Calculated properties

Compound; Space group; System; Method; Remark; Result
wurtzite gallium nitride; No. 186; substitutional W impurity at the Ga site, q = +1, spin state 2S = 2; r2SCAN + T-matrix; "not checked against measurements; the defect's scattering is probably a little low; a charged defect's resonance can depend on the cell's size; leaves out scattering by the defect's spin or reorientation"; lowest resonant phonon-scattering frequency, sharp or broad, from the scattering phase shifts 2.5 THz
amorphous indium gallium zinc oxide with an atomic ratio of In:Ga:Zn = 5:1:3; -; "O atom (bonded to 1 In, 1 Ga and 2 Zn; 2.81 Å from the defect) at an O vacancy holding one H (charge -1; as H on metal; the missing O was bonded to 2 In, 1 Ga and 1 Zn; nearest metals Ga at 1.8 Å, In at 2.1 Å, In at 2.2 Å, Zn at 2.2 Å and In at 3.5 Å)"; r²SCAN; "such values missed their lab check; a learned potential made the glass; it may ionize in a larger cell; metals trap two of the electrons, and in HSE06 such forms are almost never as stable as charge +1"; "oxygen-17 quadrupolar coupling C_Q -3.58 MHz; quadrupolar asymmetry parameter η_Q 0.21"